{"formula": "AlZnAuCu", "sg": "F-43m, #216", "xc": "r2SCAN meta-GGA", "interband ε2 (0.5 eV)": 23, "interband ε2 (0.75 eV)": 12, "interband ε2 (1 eV)": 4.6, "interband ε2 (1.25 eV)": 2.2, "interband ε2 (1.5 eV)": 13, "interband ε2 (2 eV)": 26}
{"formula": "SnRh3La3", "sg": "Cmcm, #63", "xc": "r2SCAN meta-GGA", "interband ε2 (3 eV)": 16, "interband ε2 (5 eV)": 8.5}
{"formula": "Ga3Au4PdSr2", "sg": "P-4m2, #115", "xc": "r2SCAN meta-GGA", "interband ε2 (3 eV)": 6.1, "interband ε2 (5 eV)": 5.4}
{"formula": "Hg2USe2", "sg": "C2/m", "xc": "r2SCAN+rVV10", "interband ε2 (0.5 eV)": 6.9, "interband ε2 (0.75 eV)": 6.5, "interband ε2 (1 eV)": 5.9, "interband ε2 (1.25 eV)": 4.6, "interband ε2 (1.5 eV)": 4.9, "interband ε2 (2 eV)": 8.1}
{"formula": "Sn2Ni2Y", "sg": "P4/nmm, #129", "xc": "r2SCAN meta-GGA", "interband ε2 (3 eV)": 12, "interband ε2 (5 eV)": 9.1}
{"formula": "Ni3AsSe", "sg": "Pmc21, #26", "xc": "r2SCAN meta-GGA", "interband ε2 (0.5 eV)": 57, "interband ε2 (0.75 eV)": 52, "interband ε2 (1 eV)": 36, "interband ε2 (1.25 eV)": 27, "interband ε2 (1.5 eV)": 24, "interband ε2 (2 eV)": 19}
{"formula": "AgAsSeS", "sg": "Pm", "xc": "r2SCAN meta-GGA", "interband ε2 (0.5 eV)": 6.5, "interband ε2 (0.75 eV)": 9.8, "interband ε2 (1 eV)": 10, "interband ε2 (1.25 eV)": 12, "interband ε2 (1.5 eV)": 13, "interband ε2 (2 eV)": 13}
{"formula": "Pt2La2Si", "sg": "Immm, #71", "xc": "r2SCAN meta-GGA", "interband ε2 (0.5 eV)": 53, "interband ε2 (0.75 eV)": 33, "interband ε2 (1 eV)": 25, "interband ε2 (1.25 eV)": 28, "interband ε2 (1.5 eV)": 25, "interband ε2 (2 eV)": 20}
{"formula": "PtRh8", "sg": "I4/mmm, #139", "xc": "r2SCAN meta-GGA", "interband ε2 (3 eV)": 16, "interband ε2 (5 eV)": 4.0}
{"formula": "Ir5Ti4Mg", "sg": "P4/mmm, #123", "xc": "r2SCAN meta-GGA", "interband ε2 (3 eV)": 23, "interband ε2 (5 eV)": 14}
{"formula": "CaPdAl4", "sg": "Cmcm", "xc": "r2SCAN meta-GGA", "interband ε2 (0.5 eV)": 61, "interband ε2 (0.75 eV)": 50, "interband ε2 (1 eV)": 33, "interband ε2 (1.25 eV)": 32, "interband ε2 (1.5 eV)": 24, "interband ε2 (2 eV)": 24}
{"formula": "SnAg5Mg2", "sg": "I4/mmm, #139", "xc": "r2SCAN meta-GGA", "interband ε2 (3 eV)": 5.7, "interband ε2 (5 eV)": 2.9}